{"compound": "amorphous Si10As5Te50S35", "method": "r2SCAN+rVV10", "remark": "a learned potential made the glass; the alloy has partly unmixed; this method failed its lab check; its conductivities tend to be low", "Allen-Feldman thermal conductivity (100 K) [W/(m K)]": 0.125, "Allen-Feldman thermal conductivity (150 K) [W/(m K)]": 0.132, "Allen-Feldman thermal conductivity (200 K) [W/(m K)]": 0.134, "Allen-Feldman thermal conductivity (250 K) [W/(m K)]": 0.136, "Allen-Feldman thermal conductivity (400 K) [W/(m K)]": 0.138, "Allen-Feldman thermal conductivity (500 K) [W/(m K)]": 0.138}
{"compound": "Ge–Sb–Se glass (15 at.% Ge, 18 at.% Sb and 67 at.% Se)", "method": "r2SCAN+rVV10", "remark": "a learned potential made the glass; this method failed its lab check; its conductivities tend to be low", "Allen-Feldman thermal conductivity (100 K) [W/(m K)]": 0.129, "Allen-Feldman thermal conductivity (150 K) [W/(m K)]": 0.137, "Allen-Feldman thermal conductivity (200 K) [W/(m K)]": 0.140, "Allen-Feldman thermal conductivity (250 K) [W/(m K)]": 0.142, "Allen-Feldman thermal conductivity (400 K) [W/(m K)]": 0.144, "Allen-Feldman thermal conductivity (500 K) [W/(m K)]": 0.144}
{"compound": "amorphous Hf57La43 oxide", "method": "r2SCAN with HSE06's shift", "remark": "a learned potential made the glass", "calculated Tauc gap [eV]": 5.319, "refractive index at 633 nm": 2.074}
{"compound": "Sb–P–Te glass (34 at.% Sb, 14 at.% P and 52 at.% Te)", "method": "r2SCAN+rVV10", "remark": "a learned potential made the glass", "harmonic heat capacity (500 K) [J/(g K)]": 0.219, "harmonic heat capacity (600 K) [J/(g K)]": 0.220}